Within r2SCAN, an O atom (bonded to 1 In, 1 Ga and 1 Zn; 2.61 Å from the defect) at interstitial H (charge -1; as H on metal; nearest metals In at 1.8 Å, In at 2.2 Å, Zn at 2.8 Å, In at 3.2 Å and Ga at 3.4 Å) in amorphous indium gallium zinc oxide with an atomic ratio of In:Ga:Zn = 3:2:1 (remark: such values missed their lab check; a learned potential made the glass; usually not the lowest form at this charge) is found to have a quadrupole coupling C_Q of ¹⁷O of 5.73 MHz and a field-gradient asymmetry η of 0.53.

Within r2SCAN, an In atom (bonded to 5 O; 2.29 Å from the defect) at an O vacancy (charge +2; the missing O was bonded to 3 In; nearest metals In at 2.3 Å, In at 2.6 Å, Ga at 2.9 Å, In at 3.3 Å and Ga at 3.4 Å) in amorphous In-Ga oxide (In:Ga = 2:1) (remark: such values missed their lab check, which had only other elements; a learned potential made the glass) is found to have a quadrupole coupling C_Q of ¹¹⁵In of 244 MHz and a field-gradient asymmetry η of 0.57.

Within r²SCAN+rVV10, the reaction N2H4(g) + H* → N2H3* + H2(g) (exchange with a surface group; the molecule's H atom bonds to the surface group's H atom, and the rest of the molecule stays on the surface) at a surface Al atom on otherwise clean AlN(11-20) (1.07 nm² cell) (remark: not checked against measurements; the barrier may be largely the molecule's release from another site) is found to have an activation barrier (from the adsorbed state) of 1.40 eV, a transition-state energy (relative to the separated reactants) of -1.09 eV and a reverse barrier (from an intermediate) of 0.73 eV.

Within HSE06 ΔSCF on r²SCAN+rVV10 geometries, a surface O atom (bonded to In and Zn, and to B of the adsorbate; 0.5 Å below the adsorbate-free surface's top heavy atom) beside the adsorbed product of the step O-H* + O-BCl2* → (O)2BCl* + HCl (earlier: BCl3 binds at O-H and loses Cl as HCl) on amorphous InGaZnO4 with 6.9 OH per nm² (coverage 0.86 per nm²) (remark: its lab check passed, but had no case like this; one small patch, and a learned potential made the glass; the surface is metastable, as it has a lower form; the product may have lower forms) is found to have a core-level O 1s binding energy (from the vacuum level of the adsorbate-free surface, calibrated to one measured line) of 535.62 eV and a core-level O 1s binding-energy shift (relative to the substrate's own line) of 1.09 eV.

Within r²SCAN+rVV10, the reaction Si-C + CH3OH → Si-OCH3 + H-C of one molecule with one Si-C bond in SiCO glass without hydrogen (carbon content 9 at.%, represented by Si42C10O64) (lowest obtained in a survey of bonds of the same type) (remark: this method missed its lab check on reaction energies; the glass is a bond-switching model) is found to have a reaction energy (from the free gas and the empty glass, negative if favourable) of -2.76 eV.

Within HSE06, a fluorine vacancy defect (Vac(F)) in α-CaF2 (net magnetization 1 μB (q = 0), 0 μB (q = -1)) is found to have a transition level above valence band (0/-1) of 8.55 eV and a transition level below conduction band (0/-1) of 0.89 eV.

Within G0W0 from r²SCAN + r²SCAN+rVV10 relaxation energies, a palladium-for-antimony substitution (Pd(Sb)) in antimonselite (Sb2Se3) (4c site, 5-fold coordinated by selenium, average site–Se distance 2.84 Å) (remark: less sure for a partly filled d or f shell; not converged with the cell's size; not checked against measurements) is found to have a transition level above valence band (+1/0) of 0.28 eV, a transition level above valence band (0/-1) of 0.63 eV and a transition level above valence band (-1/-3) of 1.05 eV.

Within DD-r²SCAN + one-dimensional multiphonon theory with HSE06 coupling, a native silicon interstitial (Si(i)) in diamond cubic Si (net magnetization 0 μB (q = 0), 1 μB (q = -1)) (remark: from an extrapolated curve; such values missed their lab check badly, and real capture can be far faster) is found to have a direct multiphonon capture cross-section at 300 K (electron capture at charge 0) of 2.9e-14 cm².

Within PBEsol ΔSCF on HSE06 geometries, an O atom (bonded to 2 Si at 1.60 to 1.62 Å with an angle of 131°; 5.0 Å from the defect's centre; 2.5 Å into the amorphous SiO2 from the SiO2/Hf0.5Zr0.5O2 interface nearest the channel's lower face) at an O vacancy (charge +2; 0.9 Å into the amorphous Hf0.5Zr0.5O2 from the SiO2/Hf0.5Zr0.5O2 interface nearest the channel's lower face) in a stack of Hf0.5Zr0.5O2/SiO2/(001) Si heterostructure (remark: atoms' shifts narrowly missed their lab check; one small model of the interface; includes a wider rearrangement of the stack; atoms move off their sites) is found to have a core-level O 1s binding-energy shift (relative to the mean line inside the amorphous SiO2 on the channel's upper face without the defect) of -0.10 eV, an initial-state part of the O 1s shift (relative to the mean line inside the amorphous SiO2 on the channel's upper face without the defect) of -0.06 eV and a final-state (screening) part of the O 1s shift (relative to the mean line inside the amorphous SiO2 on the channel's upper face without the defect) of -0.04 eV.

Pt on Al's site in α-Al2O3 in R-3c (in the growth that favours it most, with chemical potentials relative to the elements of 0 eV for Pt and -6.62 eV for Al) was studied in r²SCAN with HSE06 band edges (remark: an unsure finite-size correction; not checked against measurements), where its formation energy with Fermi level at valence band top (charge -5) equals 35.20 eV.

The reaction O-H* + SiHMe3 → O-SiMe3* + H2 (first ligand exchange) on (101)-oriented alpha-cristobalite SiO2 with a silanol number of 4.9 OH/nm2 (all single silanols) (slab area 1.63 nm² per cell) was studied in HSE06-D3(BJ)//r²SCAN+rVV10 with a CCSD(T) cluster correction (remark: not checked against measurements), where its adsorption energy before reaction (negative if bound) equals -0.44 eV, its reaction energy (from the separated reactants to the separated products) equals -1.44 eV, its reaction energy (from the separated reactants to the adsorbed products, before desorption) equals -1.52 eV and its desorption energy of the gaseous product equals 0.08 eV.

the reaction MoH2(EtCp)2* → MoH2(cyclo[C(CH2CH2)CHCHCHCH])(EtCp)* + H* on Mo(110) precovered with 9.1 NH per nm² (cell cross-section 1.75 nm^2) was studied in rev-vdW-DF2 (remark: the layer has a lower arrangement that the search missed; the program warned about an electronic state; the layer rearranges into a higher form than its reference, and a lower one may exist), where its C-H distance in the transition state (breaking bond) equals 1.58 Å, its magnitude of the transition state's imaginary frequency (rigid slab) equals 945 cm-1, its net Bader charge on the adsorbate in the transition state equals -1.75 e and its zero-point correction to the forward barrier equals -0.15 eV.

Within HSE06 on r²SCAN geometries, an O atom (bonded to 2 Ga and 1 Zn; 3.97 Å from the defect) at an O vacancy holding one H (charge -1; as H on metal; the missing O was bonded to 2 Ga and 1 Zn; nearest metals Ga at 1.2 Å, Ga at 1.8 Å, Zn at 2.1 Å, Ga at 3.4 Å and Ga at 3.7 Å) in amorphous Ga-Zn-O with Ga:Zn = 1:1 (remark: such values missed their lab check; a learned potential made the glass; metals trap two of the electrons) is found to have a quadrupole coupling C_Q of ¹⁷O of 5.88 MHz.

Within r2SCAN, a Ga atom (bonded to 4 O; 3.96 Å from the defect) at an O vacancy holding one H (charge +1; as H on metal; the missing O was bonded to 1 In, 2 Ga and 1 Zn; nearest metals Ga at 1.8 Å, Zn at 2.2 Å, In at 2.4 Å, Ga at 3.1 Å and Zn at 3.5 Å) in amorphous In-Ga-Zn oxide (In:Ga:Zn = 2:3:1) (remark: not checked against measurements; a learned potential made the glass; includes a lasting rearrangement of the glass; without the cell's charged background, about 0.2 eV higher per unit of positive charge; with the core hole its sign may differ) is found to have an initial-state Ga 1s binding-energy shift (relative to its element's mean in the defect-free film) of 0.14 eV and an initial-state Ga 1s binding-energy shift (relative to the same atom without the defect) of 0.08 eV.

One impact of a neutral 15 eV Ar atom on initially bare W(110), after adding 14.2 O per nm² (incident along the normal, aimed at a point 0.1 Å from the highest atom, which is O, on a line that passes 0.11 Å from O 1.2 Å above the top and 1.60 Å from W at the top, slab at 0 K) was studied in r²SCAN molecular dynamics (remark: one trajectory, not a mean), where its kinetic energy of the atoms that stay (at the run's end, after 333 fs) equals 3.59 eV, its gain in potential energy (at the run's end, after 333 fs) equals 5.60 eV and its energy carried off by the damping that stands for the surrounding solid (at the run's end, after 333 fs) equals 1.81 eV.

the aqueous cleavage of the Si-O bond of Si(CH3)3-OH (a cluster model of a low-k organosilicate) by water (3 further explicit waters, in pure water, direct path with no adduct) was studied in r²SCAN-D4/SMD//B3LYP-D4 (remark: this method missed its lab check), where its Gibbs energy of the reactant complex relative to the separated reactants (25 °C) equals 13.1 kJ/mol, its Gibbs energy of the transition state relative to the separated reactants (Si-O forms, Si-O breaks and 4 H transfers, 25 °C) equals 144.3 kJ/mol and its Gibbs energy of the product complex relative to the separated reactants (25 °C) equals 11.6 kJ/mol.